Calculations on the reaction Si-C + CH3OH → Si-OCH3 + H-C of one molecule with one Si-C bond in hydrogenated a-SiC containing 42 atom % H (Si₄₀C₄₄H₆₀ supercell) (at one 1.86 Å bond picked as typical, with the attacked Si bonded to 1 H and 3 C, and the leaving C to 4 Si at angles of 95°, 104° and 109° to the bond, at the transition state) with r2SCAN+rVV10 (remark: the glass is a bond-switching model) yield an atoms-in-molecules (AIM) charge on the Si undergoing attack of 2.79 e, a Bader charge on the leaving C atom of -2.48 e, a Bader effective charge of the O atom originating from the molecule of -1.35 e and a transferred-H Bader charge of 0.54 e.
With r2SCAN+rVV10, we obtain for the reaction Si-CH3 + HBr → Si-Br + CH4 of one molecule with one Si-CH3 bond in Si₂₂C₂₂O₃₃H₆₆ model of organosilicate glass (SiCOH) with a methyl-to-silicon ratio of 1 (at one 1.84 Å bond picked as typical, with the attacked Si bonded to O at 1.63, O at 1.63, O at 1.63 and C at 1.84 Å, and the leaving C to 3 H and 1 Si at angles of 111°, 111° and 111° to the bond, with the molecule beside it, before it reacts) (remark: the glass is a bond-switching model) an atoms-in-molecules (AIM) charge on the Si undergoing attack of 3.16 e, a Bader charge on the leaving C atom of -0.74 e, a Bader effective charge of the Br atom originating from the molecule of -0.26 e and a transferred-H Bader charge of 0.25 e.
Calculations on the reaction Si-O + NH3 → Si-NH2 + H-O of one molecule with one Si-O bond in amorphous Hf2Si2O5N2 (at one 1.59 Å bond picked for a low transition state, with the attacked Si bonded to 3 O and 1 N, and the leaving O to 1 Si and 1 Hf at an angle of 132° to the bond, at the transition state) with r2SCAN+rVV10 (remark: a learned potential made the glass; other bonds change too; the highest of 3 saddles) yield an atoms-in-molecules (AIM) charge on the Si undergoing attack of 3.14 e, a Bader charge on the leaving O atom of -1.33 e, a Bader effective charge of the N atom originating from the molecule of -1.63 e and a transferred-H Bader charge of 0.60 e.
With r2SCAN+rVV10, we obtain for the reaction Si-N + CH3OH → Si-OCH3 + H-N of one molecule with one Si-N bond in amorphous Si₂₈B₂₄N₅₄C₈H₁₀ cell representing SiBCN with 8 at.% H (at one 1.84 Å bond picked for a low transition state and for a low product, with the attacked Si bonded to 4 N, and the leaving N to 3 Si at angles of 108° and 129° to the bond, with the molecule beside it, before it reacts) (remark: the glass is a bond-switching model) an atoms-in-molecules (AIM) charge on the Si undergoing attack of 3.09 e, a Bader charge on the leaving N atom of -2.27 e, a Bader effective charge of the O atom originating from the molecule of -1.27 e and a transferred-H Bader charge of 0.64 e.
With r2SCAN+rVV10, we obtain for the reaction Si-O + CH3OH → Si-OCH3 + H-O of one molecule with one Si-O bond in organosilicate glass (SiCOH) with one methyl group to three Si (modelled as Si30C10O55H30) (at one 1.63 Å bond picked for a low transition state, with the attacked Si bonded to 4 O, and the leaving O to 2 Si at an angle of 126° to the bond, with the molecule beside it, before it reacts) (remark: the glass is a bond-switching model) an atoms-in-molecules (AIM) charge on the Si undergoing attack of 3.26 e, a Bader charge on the leaving O atom of -1.63 e, a Bader effective charge of the O atom originating from the molecule of -1.20 e and a transferred-H Bader charge of 0.63 e.
With r2SCAN+rVV10, we obtain for the reaction Si-H + HCl → Si-Cl + H2 of one molecule with one Si-H bond in hydrogenated amorphous silicon carbonitride (a-SiCN:H, 21 at.% H, Si₄₆N₃₂C₂₆H₂₈ cell) (at one 1.49 Å bond picked for a low transition state and for a low product, with the attacked Si bonded to 1 H, 2 N and 1 C, and the leaving H to 1 Si, in the product) (remark: the glass is a bond-switching model) an atoms-in-molecules (AIM) charge on the Si undergoing attack of 2.94 e and a Bader effective charge of the Cl atom originating from the molecule of -0.78 e.
Calculations on the reaction Si-Si + HBr → Si-Br + H-Si of one molecule with one Si-Si bond in hydrogenated amorphous Si network (H₁₂Si₁₀₈) in which 10% of the atoms are H (at one 2.35 Å bond picked as typical, with the attacked Si bonded to 4 Si, and the leaving Si to 4 Si at angles of 98°, 100° and 102° to the bond, in the product) with r2SCAN+rVV10 (remark: a learned potential made the glass; the molecule splits at another bond first) yield an atoms-in-molecules (AIM) charge on the Si undergoing attack of 0.00 e, a Bader charge on the leaving Si atom of 0.69 e, a Bader effective charge of the Br atom originating from the molecule of -0.69 e and a transferred-H Bader charge of -0.63 e.
Calculations on the reaction Si-O + H2 → Si-H + H-O of one molecule with one Si-O bond in amorphous Si4O5N2 (at one 1.65 Å bond picked as typical, with the attacked Si bonded to 2 O and 2 N, and the leaving O to 2 Si at an angle of 139° to the bond, at the transition state) with r2SCAN+rVV10 (remark: a learned potential made the glass; the highest of 2 saddles) yield an atoms-in-molecules (AIM) charge on the Si undergoing attack of 3.09 e, a Bader charge on the leaving O atom of -1.53 e, a Bader charge of the molecule-derived attacking H of -0.63 e and a transferred-H Bader charge of 0.58 e.
With r2SCAN+rVV10, we obtain for the reaction Si-Si + HCl → Si-Cl + H-Si of one molecule with one Si-Si bond in Si-rich a-SiN:H with 13 at.% H (Si₅₂N₅₆H₁₆ model) (at one 2.6 Å bond picked for a low product, with the attacked Si bonded to 2 N and 2 Si, and the leaving Si to 1 N and 3 Si at angles of 109°, 112° and 126° to the bond, in the product) (remark: the glass is a bond-switching model; the molecule splits at another bond first) an atoms-in-molecules (AIM) charge on the Si undergoing attack of 2.24 e, a Bader charge on the leaving Si atom of 1.46 e, a Bader effective charge of the Cl atom originating from the molecule of -0.76 e and a transferred-H Bader charge of -0.68 e.
With r2SCAN+rVV10, we obtain for the reaction Si-O + CH3OH → Si-OCH3 + H-O of one molecule with one Si-O bond in non-crystalline SiO₂ with 1 mol of OH per 6 mol of Si (simulation cell Si₃₆O₇₅H₆) (in the product structure for one 1.63 Å bond of the attacked SiO4 unit, selected for low transition-state energy, the leaving O bridging 2 Si at an angle of 138°) (remark: the glass is a bond-switching model) an atoms-in-molecules (AIM) charge on the Si undergoing attack of 3.26 e, a Bader charge on the leaving O atom of -1.52 e, a Bader effective charge of the O atom originating from the molecule of -1.38 e and a transferred-H Bader charge of 0.69 e.
With r2SCAN+rVV10, we obtain for the reaction Si-O + HCl → Si-Cl + H-O of one molecule with one Si-O bond in low-density amorphous form of SiO₂ (after reaction at a typical 1.62 Å bond between the Si under attack (4 O neighbors) and the leaving O (2 Si neighbors, bond angle 123°)) (remark: the glass is a bond-switching model) an atoms-in-molecules (AIM) charge on the Si undergoing attack of 3.19 e, a Bader charge on the leaving O atom of -1.49 e, a Bader effective charge of the Cl atom originating from the molecule of -0.74 e and a transferred-H Bader charge of 0.68 e.
With r2SCAN+rVV10, we obtain for the reaction Si-O + HF → Si-F + H-O of one molecule with one Si-O bond in amorphous La2Si2O7 (at one 1.66 Å bond picked as typical, with the attacked Si bonded to 4 O, and the leaving O to 2 Si at an angle of 118° to the bond, before the molecule comes) (remark: a learned potential made the glass) an atoms-in-molecules (AIM) charge on the Si undergoing attack of 3.21 e and a Bader charge on the leaving O atom of -1.65 e.